When Ta2Cu in P21/m is calculated with DFT-r2SCAN, the lowest optical phonon at the zone centre (negative if imaginary) is 65.35 cm⁻¹.